{"formula": "HfMoCO", "sg": "P3m1", "case": "Nb_Hf defect, Nb doping level: 25%", "xc": "AM05", "D(E) averaged from about 0.4 eV below to about 0.4 eV above EF [states/eV per atom]": 0.402}
{"formula": "TaNb2N3", "sg": "P-6m2", "case": "C_N defect (next to 3 Nb and 3 Ta), C doping level: 8.33%", "xc": "PBE", "remark": "doubtful", "D(E) averaged from about 0.4 eV below to about 0.4 eV above EF [states/eV per atom]": 0.204}
{"formula": "HgBa2CuO4", "sg": "P4/mmm", "case": "Bi_Cu defect, 1 out of 4", "xc": "PBEsol", "remark": "doubtful", "D(E) averaged from about 0.4 eV below to about 0.4 eV above EF [states/eV per atom]": 0.223}
{"formula": "fcc copper", "xc": "LDA (VWN)", "D(E) averaged from about 0.4 eV below to about 0.4 eV above EF [states/eV per atom]": 0.281}
{"formula": "Ti5ZrN6", "sg": "P-3m1", "xc": "rSCAN", "D(E) averaged from about 0.4 eV below to about 0.4 eV above EF [states/eV per atom]": 0.382}
{"formula": "HfTiN2", "sg": "P-6m2", "xc": "PBEsol", "D(E) averaged from about 0.4 eV below to about 0.4 eV above EF [states/eV per atom]": 0.273}
{"formula": "Ta3NiSi4", "sg": "Pm", "case": "As_Si defect (next to 2 Ni, 3 Si and 4 Ta), As doping level: 6.25%", "xc": "PBEsol", "D(E) averaged from about 0.4 eV below to about 0.4 eV above EF [states/eV per atom]": 0.462}
{"formula": "zirconium diphosphide", "sg": "Pnma", "xc": "r2SCAN+rVV10", "D(E) averaged from about 0.4 eV below to about 0.4 eV above EF [states/eV per atom]": 0.153}
{"formula": "Sc8Cu3AgAl4", "sg": "Pm-3m", "xc": "LDA (VWN)", "D(E) averaged from about 0.4 eV below to about 0.4 eV above EF [states/eV per atom]": 0.820}
{"formula": "TaW2MoS8", "sg": "Pmm2", "case": "Nb_W defect (site 1 of 2), Nb doping level: 25%", "xc": "revPBE", "D(E) averaged from about 0.4 eV below to about 0.4 eV above EF [states/eV per atom]": 0.320}
{"formula": "NbWSSe3", "sg": "P3m1", "case": "neutral V_W defect, supercell of 24 atoms", "xc": "PBE+D3(BJ)", "D(E) averaged from about 0.4 eV below to about 0.4 eV above EF [states/eV per atom]": 0.696}
{"formula": "cobalt disilicide", "sg": "R-3m", "case": "Au_Co defect, -1% (111) epitaxial strain, dopant fraction 1/8", "xc": "SCAN", "D(E) averaged from about 0.4 eV below to about 0.4 eV above EF [states/eV per atom]": 0.262}
{"formula": "Hf4S2Se3Te3", "sg": "P3m1", "case": "neutral V_Te defect (site 2 of 3), supercell of 36 atoms", "xc": "optB88-vdW", "D(E) averaged from about 0.4 eV below to about 0.4 eV above EF [states/eV per atom]": 0.303}
{"formula": "NiSe2", "sg": "Pa-3", "case": "B substituting for Se, 1 in 16", "xc": "PBEsol", "D(E) averaged from about 0.4 eV below to about 0.4 eV above EF [states/eV per atom]": 0.565}
{"formula": "Ta2W2GeSi7", "sg": "Cm", "case": "neutral V_Si defect (site 3 of 7), supercell of 36 atoms", "xc": "r2SCAN", "D(E) averaged from about 0.4 eV below to about 0.4 eV above EF [states/eV per atom]": 0.290}
{"formula": "Pt2S3Te", "sg": "P3m1", "xc": "MS2", "D(E) averaged from about 0.4 eV below to about 0.4 eV above EF [states/eV per atom]": 0.198}
{"formula": "RuCuAl4", "sg": "P4/mmm", "case": "Pt_Cu defect, Pt doping level: 25%", "xc": "PBE", "D(E) averaged from about 0.4 eV below to about 0.4 eV above EF [states/eV per atom]": 0.367}
{"formula": "YRu2Si2", "sg": "I4/mmm", "case": "neutral Ru_i defect, supercell of 25 atoms", "xc": "PBEsol", "D(E) averaged from about 0.4 eV below to about 0.4 eV above EF [states/eV per atom]": 0.512}
{"formula": "LiLaIn6", "sg": "P4/mmm", "xc": "revPBE+D3(BJ)", "D(E) averaged from about 0.4 eV below to about 0.4 eV above EF [states/eV per atom]": 0.454}
{"formula": "molybdenum mononitride", "sg": "P6_3/mmc", "case": "neutral V_N defect, supercell of 32 atoms", "xc": "LDA", "D(E) averaged from about 0.4 eV below to about 0.4 eV above EF [states/eV per atom]": 0.446}
{"formula": "MgSnSb2", "sg": "R3m", "xc": "r2SCAN", "D(E) averaged from about 0.4 eV below to about 0.4 eV above EF [states/eV per atom]": 0.158}
{"formula": "CoNiSi4", "sg": "R-3m", "case": "neutral V_Co defect, supercell of 24 atoms", "xc": "LDA", "D(E) averaged from about 0.4 eV below to about 0.4 eV above EF [states/eV per atom]": 0.254}
{"formula": "HfZr3N4", "sg": "Cmmm", "case": "P_N defect (next to 2 Hf and 4 Zr), P doping level: 6.25%", "xc": "PBEsol", "D(E) averaged from about 0.4 eV below to about 0.4 eV above EF [states/eV per atom]": 0.320}
{"formula": "Ba3Al2Si2", "sg": "Immm", "xc": "LDA", "D(E) averaged from about 0.4 eV below to about 0.4 eV above EF [states/eV per atom]": 0.545}